Calculated properties

Within Stillinger-Weber (force field), ordered Hg0.5Zn0.5S0.75Se0.25 (Cm) (remark: without LO-TO splitting) is found to have a highest optical phonon frequency at Γ of 426 1/cm. Within GGA-PBEsol, intermetallic PdAuNiSn2 (P3m1) (remark: without LO-TO splitting) is found to have a highest optical phonon frequency at Γ of 213 1/cm. intermetallic Hf4CuZn (P4/mcc) was studied in PET-OMat-S (machine-learned potential) (remark: without LO-TO splitting), where its highest optical phonon frequency at Γ equals 284 1/cm. Within GGA-PBEsol, Sc5In2Al (I4/mmm) (remark: without LO-TO splitting) is found to have a highest optical phonon frequency at Γ of 245 1/cm. intermetallic Mg3Ir2CuIn3 (P-62m) was studied in PET-MAD-S 1.6 (machine-learned potential) (remark: without LO-TO splitting), where its highest optical phonon frequency at Γ equals 261 1/cm. CsKAgSb (Ama2) was studied in GGA-PBEsol (remark: without LO-TO splitting), where its highest optical phonon frequency at Γ equals 194 1/cm. intermetallic Pd2Au4In3 (C2/c) was studied in GGA-PBEsol (remark: without LO-TO splitting), where its highest optical phonon frequency at Γ equals 173 1/cm. intermetallic ScAuAg (P4/mmm) was studied in SevenNet-0 (machine-learned potential) (remark: without LO-TO splitting), where its highest optical phonon frequency at Γ equals 207 1/cm. Within GGA-PBEsol, intermetallic Co4ZnAl5 (P4/mmm) (remark: without LO-TO splitting) is found to have a highest optical phonon frequency at Γ of 408 1/cm. Within GGA-PBEsol, BaCuCrAs2 (I-4m2) (remark: without LO-TO splitting) is found to have a highest optical phonon frequency at Γ of 262 1/cm. Within PET-OMat-S (machine-learned potential), YScSe2 (yttrium scandium selenide) (P-3m1) (remark: without LO-TO splitting) is found to have a highest optical phonon frequency at Γ of 239 1/cm. Within SevenNet-l3i5 (machine-learned potential), TiPdP (titanium palladium phosphide) (Pnma) (remark: without LO-TO splitting) is found to have a highest optical phonon frequency at Γ of 313 1/cm. YWN2 (Pnma) was studied in GGA-PBEsol (remark: without LO-TO splitting), where its highest optical phonon frequency at Γ equals 679 1/cm. intermetallic Ti4TaFe5 (P4/mmm) was studied in r²SCAN (remark: doubtful; without LO-TO splitting), where its highest optical phonon frequency at Γ equals 376 1/cm. MgNi5P2 (magnesium nickel phosphide) (Immm) was studied in GGA-PBEsol (remark: without LO-TO splitting), where its highest optical phonon frequency at Γ equals 473 1/cm. CrCdO6I (P312) was studied in PET-OMat-S (machine-learned potential) (remark: not the ground state; without LO-TO splitting), where its highest optical phonon frequency at Γ equals 644 1/cm.